Calculated properties

| crystal | system | functional | remark | result |
|---|---|---|---|---|
| one N atom replacing one O atom in a-InGaZnO4 cooled at a rate of 270 K ps⁻¹ | O site with initial bond lengths O–Zn 1.89, 1.95, 2.10 Å and O–In 2.17 Å, Fermi level at the CBM, chemical potentials from ½N2 and ½O2 | r²SCAN | a learned potential made the glass; not checked against measurements, and a related check on crystals missed; a single hole may be bound too weakly; one site in one model | defect formation energy E^f[X^q] for q = 0 4.41 eV |
| Al(N(CH3)2)Cp adsorbed on Al-terminated Al3Ti(110) | - | rev-vdW-DF2 | this method missed its lab check | ΔEf [Al(s), CH4(g), NH3(g), H2(g) reference] 5.31 eV |